DFT results

At the PBE level, a neutral S vacancy in TaMoS2Te2 (P-6m2) (24-atom cell) (remark: doubtful) shows a density of states within about 0.4 eV of the Fermi energy of 0.346 states/eV per atom.
At the PBE level, WSBr (F-43m) shows a Voigt-Reuss-Hill Poisson ratio ν$_{VRH}$ of 0.246, a longitudinal acoustic velocity (polycrystalline average) of 3.689 km/s, a transverse elastic wave velocity in the polycrystal of 2.142 km/s and an elastic-constant Debye temperature T$_D$ of 255.8 K.
At the MEAM (force field) level, B1 NbC(110) (d$_{slab}$ = 7.9 Å) shows a specific surface energy of 2.69 J m-2. As measured, NbC (Fm-3m) has a mean surface energy of 2.35 J/m².
According to PBEsol, the (110) surface of BeZnO2 (I-42d) (9.0 Å film) has a conduction band minimum below the vacuum level of 3.64 eV.
At the HSEsol level, trigonal In$_2$GaSbAs$_2$(11$\bar{2}$0) (P3m1) (d$_{slab}$ = 6.6 Å) shows a calculated energy gap of 0.89 eV.
At the HSE06@PBE level, rhombohedral TlNaF$_2$(11$\bar{2}$0) (R$\bar{3}$m) (d$_{slab}$ = 3.5 Å) shows a valence band maximum below the vacuum level of 6.88 eV.
At the LDA level, an atomically thin sheet of monoclinic CuClBr (Cm) (2 monolayers) (remark: doubtful) shows a WF of 6.48 eV.
According to PBE+U, monoclinic HfGeO$_4$ (P2/c) has an electron band mass of 0.52 m0.